r²SCAN run on calcium platinum oxide CaPtO3 (space group P6322) finished: E_form = -1.7 eV atom⁻¹
vdW-DF run on Ba2CaNbSe6 (space group C2/m) (remark: doubtful: it includes the strain energy of another functional's geometry) finished: E_form = -1.6 eV atom⁻¹
MS0 run on magnesium yttrium rhodium germanide MgYRh2Ge2 (space group P-3m1) finished: E_form = -0.9 eV atom⁻¹
r²SCAN+SOC run on SnTiVN4 (space group Cmc21) finished: E_form = -0.7 eV atom⁻¹